At the r²SCAN level, FeCoRuAl (#216) (remark: metallic, and in good metals electrons carry most of the heat) shows a ratio of bulk modulus to shear modulus of 2.06, a longitudinal wave speed c$_{L}$ of 6.46 km s⁻¹, a speed of sound (transverse waves) of 3.51 km s⁻¹, an average sound speed v$_{avg}$ of 3.91 km s⁻¹, a Debye temperature θ$_{D}$ of 504 K and an amorphous limit of the lattice thermal conductivity of 1.4 W/(m K).

At the r²SCAN level, ordered MnCoGe$_{0.5}$Si$_{0.5}$ (#26) (remark: metallic, and in good metals electrons carry most of the heat) shows a ratio of bulk modulus to shear modulus of 2.09, a longitudinal wave speed c$_{L}$ of 6.07 km s⁻¹, a speed of sound (transverse waves) of 3.28 km s⁻¹, an average sound speed v$_{avg}$ of 3.66 km s⁻¹, a Debye temperature θ$_{D}$ of 470 K and an amorphous limit of the lattice thermal conductivity of 1.3 W/(m K).

According to r²SCAN, VPt$_{2}$Zn (#123) (remark: metallic, and in good metals electrons carry most of the heat) has a ratio of bulk modulus to shear modulus of 2.03, a longitudinal wave speed c$_{L}$ of 4.81 km s⁻¹, a speed of sound (transverse waves) of 2.62 km s⁻¹, an average sound speed v$_{avg}$ of 2.92 km s⁻¹, a Debye temperature θ$_{D}$ of 359 K and an amorphous limit of the lattice thermal conductivity of 0.95 W/(m K).

At the r²SCAN level, ordered BaCuAs$_{0.5}$P$_{0.5}$ (#187) (remark: metallic, and in good metals electrons carry most of the heat) shows a ratio of bulk modulus to shear modulus of 1.60, a longitudinal wave speed c$_{L}$ of 4.37 km s⁻¹, a speed of sound (transverse waves) of 2.55 km s⁻¹, an average sound speed v$_{avg}$ of 2.83 km s⁻¹, a Debye temperature θ$_{D}$ of 291 K and an amorphous limit of the lattice thermal conductivity of 0.63 W/(m K).

According to r²SCAN, SrMg$_{4}$Ni (#51) (remark: metallic, and in good metals electrons carry most of the heat) has a ratio of bulk modulus to shear modulus of 1.82, a longitudinal wave speed c$_{L}$ of 4.75 km s⁻¹, a speed of sound (transverse waves) of 2.67 km s⁻¹, an average sound speed v$_{avg}$ of 2.97 km s⁻¹, a Debye temperature θ$_{D}$ of 307 K and an amorphous limit of the lattice thermal conductivity of 0.67 W/(m K).

At the r²SCAN level, Al$_{10}$Si$_{2}$O$_{19}$ (#6) shows a ratio of bulk modulus to shear modulus of 1.63, a longitudinal wave speed c$_{L}$ of 8.38 km s⁻¹, a speed of sound (transverse waves) of 4.87 km s⁻¹, an average sound speed v$_{avg}$ of 5.40 km s⁻¹, a Debye temperature θ$_{D}$ of 721 K and an amorphous limit of the lattice thermal conductivity of 2.0 W/(m K).

According to r²SCAN, Pb$_{2}$(C$_{2}$O$_{4}$)Cl$_{2}$ (#12) has a ratio of bulk modulus to shear modulus of 1.89, a longitudinal wave speed c$_{L}$ of 3.27 km s⁻¹, a speed of sound (transverse waves) of 1.82 km s⁻¹, an average sound speed v$_{avg}$ of 2.03 km s⁻¹, a Debye temperature θ$_{D}$ of 237 K and an amorphous limit of the lattice thermal conductivity of 0.59 W/(m K).

According to r²SCAN, La2Pd4CuAl3 (P-4m2) (remark: metallic, and in good metals electrons carry most of the heat) has a ratio of bulk modulus to shear modulus of 5.28, a longitudinal wave speed c$_{L}$ of 4.23 km s⁻¹, a speed of sound (transverse waves) of 1.64 km s⁻¹, an average sound speed v$_{avg}$ of 1.86 km s⁻¹, a Debye temperature θ$_{D}$ of 206 K and an amorphous limit of the lattice thermal conductivity of 0.58 W/(m K).

At the r²SCAN level, zircon-type LuVO$_{4}$ shows a ratio of bulk modulus to shear modulus of 2.60, a longitudinal wave speed c$_{L}$ of 6.02 km s⁻¹, a speed of sound (transverse waves) of 3.04 km s⁻¹, an average sound speed v$_{avg}$ of 3.41 km s⁻¹, a Debye temperature θ$_{D}$ of 434 K and an amorphous limit of the lattice thermal conductivity of 1.2 W/(m K).

According to r2SCAN+rVV10, KNiPS4 (P42/mnm) has a ratio of bulk modulus to shear modulus of 2.64, a longitudinal wave speed c$_{L}$ of 3.63 km s⁻¹, a speed of sound (transverse waves) of 1.82 km s⁻¹, an average sound speed v$_{avg}$ of 2.04 km s⁻¹, a Debye temperature θ$_{D}$ of 206 K and an amorphous limit of the lattice thermal conductivity of 0.47 W/(m K).

According to r²SCAN, Y$_{2}$FeIrSi$_{2}$ (#115) (remark: metallic, and in good metals electrons carry most of the heat) has a ratio of bulk modulus to shear modulus of 1.59, a longitudinal wave speed c$_{L}$ of 5.20 km s⁻¹, a speed of sound (transverse waves) of 3.04 km s⁻¹, an average sound speed v$_{avg}$ of 3.38 km s⁻¹, a Debye temperature θ$_{D}$ of 381 K and an amorphous limit of the lattice thermal conductivity of 0.90 W/(m K).

According to r²SCAN, Y$_{2}$HfAl$_{9}$ (#123) (remark: metallic, and in good metals electrons carry most of the heat) has a ratio of bulk modulus to shear modulus of 1.28, a longitudinal wave speed c$_{L}$ of 6.39 km s⁻¹, a speed of sound (transverse waves) of 3.95 km s⁻¹, an average sound speed v$_{avg}$ of 4.36 km s⁻¹, a Debye temperature θ$_{D}$ of 492 K and an amorphous limit of the lattice thermal conductivity of 1.1 W/(m K).

According to r²SCAN, Ba8RhAu3 (C222) (remark: metallic, and in good metals electrons carry most of the heat) has a ratio of bulk modulus to shear modulus of 1.83, a longitudinal wave speed c$_{L}$ of 2.17 km s⁻¹, a speed of sound (transverse waves) of 1.22 km s⁻¹, an average sound speed v$_{avg}$ of 1.36 km s⁻¹, a Debye temperature θ$_{D}$ of 111 K and an amorphous limit of the lattice thermal conductivity of 0.19 W/(m K).

According to r²SCAN, Ag$_{7}$IrF$_{12}$ (#2) (remark: metallic, and in good metals electrons carry most of the heat) has a ratio of bulk modulus to shear modulus of 5.29, a longitudinal wave speed c$_{L}$ of 2.85 km s⁻¹, a speed of sound (transverse waves) of 1.11 km s⁻¹, an average sound speed v$_{avg}$ of 1.26 km s⁻¹, a Debye temperature θ$_{D}$ of 155 K and an amorphous limit of the lattice thermal conductivity of 0.49 W/(m K).

At the r²SCAN level, Ca$_{3}$P$_{4}$ (#43) shows a ratio of bulk modulus to shear modulus of 1.52, a longitudinal wave speed c$_{L}$ of 6.22 km s⁻¹, a speed of sound (transverse waves) of 3.68 km s⁻¹, an average sound speed v$_{avg}$ of 4.08 km s⁻¹, a Debye temperature θ$_{D}$ of 431 K and an amorphous limit of the lattice thermal conductivity of 0.95 W/(m K).

According to r²SCAN, TiZn (#51) (remark: metallic, and in good metals electrons carry most of the heat) has a ratio of bulk modulus to shear modulus of 2.21, a longitudinal wave speed c$_{L}$ of 5.46 km s⁻¹, a speed of sound (transverse waves) of 2.90 km s⁻¹, an average sound speed v$_{avg}$ of 3.24 km s⁻¹, a Debye temperature θ$_{D}$ of 387 K and an amorphous limit of the lattice thermal conductivity of 1.0 W/(m K).